Simulation summary

non-crystalline In–Ga–Zn oxide with [In]:[Ga]:[Zn] = 1:2:1, In atom (bonded to 6 O; 3.75 Å from the defect) at interstitial H (charge -1; as a hydroxyl; nearest metals Zn at 2.3 Å, Zn at 2.4 Å, Ga at 2.5 Å, In at 2.7 Å and In at 3.0 Å)
functional: LAK on r2SCAN geometries
remark: such values missed their lab check, which had only other elements; a learned potential made the glass; metals trap two of the electrons, and in HSE06 such forms are almost never as stable as charge +1; the sign means little, as η is near 1
quadrupole coupling C_Q of ¹¹⁵In: 249 MHz

amorphous InGaZnO4 (a-InGaZnO4), In atom (bonded to 5 O; 3.43 Å from the defect) at an O vacancy (charge 0; the missing O was bonded to 2 Ga and 1 Zn; nearest metals Ga at 1.3 Å, Zn at 1.9 Å, Ga at 2.5 Å, Ga at 3.1 Å and Zn at 3.4 Å)
functional: HSE06 on r2SCAN geometries
remark: such values missed their lab check, which had only other elements; a learned potential made the glass
quadrupole coupling C_Q of ¹¹⁵In: 163 MHz

amorphous In2O3 (a-In2O3), In atom (bonded to 5 O at 2.07 to 2.19 Å), melt-quench model no. 2, without defects
functional: HSE06 on r2SCAN geometries
remark: such values missed their lab check, which had only other elements; a learned potential made the glass
quadrupole coupling C_Q of ¹¹⁵In: 183 MHz

non-crystalline In–Ga–Zn oxide with [In]:[Ga]:[Zn] = 2:1:1, In atom (bonded to 4 O; 3.34 Å from the defect) at an O vacancy holding one H (charge +1; as H on metal; the missing O was bonded to 3 In and 1 Zn; nearest metals In at 1.9 Å, In at 2.5 Å, Zn at 2.6 Å, In at 2.7 Å and In at 3.3 Å)
functional: HSE06 on r2SCAN geometries
remark: such values missed their lab check, which had only other elements; a learned potential made the glass; includes a lasting rearrangement of the glass; the sign means little, as η is near 1
quadrupole coupling C_Q of ¹¹⁵In: -247 MHz

amorphous In-Ga-Zn oxide (In:Ga:Zn = 2:2:1), In atom (bonded to 5 O at 2.01 to 2.32 Å), defect-free, quenched sample 7
functional: LAK on r2SCAN geometries
remark: such values missed their lab check, which had only other elements; a learned potential made the glass; the sign means little, as η is near 1
quadrupole coupling C_Q of ¹¹⁵In: -245 MHz

amorphous indium gallium oxide with an atomic In:Ga ratio of 1:1, In atom (bonded to 5 O; 3.86 Å from the defect) at interstitial H (charge +1; as a hydroxyl; nearest metals Ga at 2.4 Å, In at 2.7 Å, Ga at 3.0 Å, Ga at 3.0 Å and In at 3.1 Å)
functional: LAK on r2SCAN geometries
remark: such values missed their lab check, which had only other elements; a learned potential made the glass
quadrupole coupling C_Q of ¹¹⁵In: -302 MHz

non-crystalline In–Ga–Zn oxide with [In]:[Ga]:[Zn] = 10:1:1, In atom (bonded to 5 O at 2.06 to 2.21 Å) (the 2nd highest in coupling of 3 such), melt-quench model no. 1, without defects
functional: r²SCAN
remark: such values missed their lab check, which had only other elements; a learned potential made the glass
quadrupole coupling C_Q of ¹¹⁵In: -178 MHz
field-gradient asymmetry η: 0.77

amorphous In-Ga oxide (In:Ga = 1:5), In atom (bonded to 5 O; 3.95 Å from the defect) at an O vacancy holding one H (charge -1; as H on metal; the missing O was bonded to 3 Ga; nearest metals Ga at 2.1 Å, Ga at 2.2 Å, Ga at 2.3 Å, Ga at 3.1 Å and Ga at 3.7 Å)
functional: r²SCAN
remark: such values missed their lab check, which had only other elements; a learned potential made the glass; metals trap two of the electrons, and in HSE06 such forms are almost never as stable as charge +1; includes a lasting rearrangement of the glass
quadrupole coupling C_Q of ¹¹⁵In: -195 MHz
field-gradient asymmetry η: 0.47

non-crystalline In–Ga–Zn oxide with [In]:[Ga]:[Zn] = 4:2:3, In atom (bonded to 5 O; to 6 O without the defect; 2.52 Å from the defect) at an O vacancy (charge +2; the missing O was bonded to 1 In, 1 Ga and 1 Zn; nearest metals Zn at 2.0 Å, Ga at 2.5 Å, In at 2.5 Å, Zn at 3.2 Å and Ga at 3.6 Å)
functional: r²SCAN
remark: such values missed their lab check, which had only other elements; a learned potential made the glass
quadrupole coupling C_Q of ¹¹⁵In: 200 MHz
field-gradient asymmetry η: 0.57

amorphous In-Ga oxide (In:Ga = 3:1), In atom (bonded to 5 O; to 6 O without the defect; 3.69 Å from the defect) at an O vacancy (charge 0; the missing O was bonded to 2 In and 1 Ga; nearest metals Ga at 1.6 Å, In at 2.2 Å, In at 2.6 Å, Ga at 3.0 Å and In at 3.6 Å)
functional: r²SCAN
remark: such values missed their lab check, which had only other elements; a learned potential made the glass
quadrupole coupling C_Q of ¹¹⁵In: 292 MHz
field-gradient asymmetry η: 0.89

amorphous In-Ga-Zn oxide (In:Ga:Zn = 3:1:2), In atom (bonded to 6 O; 2.68 Å from the defect) at interstitial H (charge +1; as a hydroxyl; nearest metals Zn at 2.3 Å, Zn at 2.5 Å, Zn at 2.5 Å, In at 2.6 Å and In at 2.7 Å)
functional: r²SCAN
remark: such values missed their lab check, which had only other elements; a learned potential made the glass
quadrupole coupling C_Q of ¹¹⁵In: -106 MHz
field-gradient asymmetry η: 0.19

amorphous In-Ga-Zn oxide (In:Ga:Zn = 3:2:1), In atom (bonded to 5 O at 2.07 to 2.18 Å) (the lower in coupling of 2 such), defect-free, quenched sample 1
functional: r2SCAN with semicore states
remark: such values missed their lab check, which had only other elements; a learned potential made the glass
quadrupole coupling C_Q of ¹¹⁵In: 189 MHz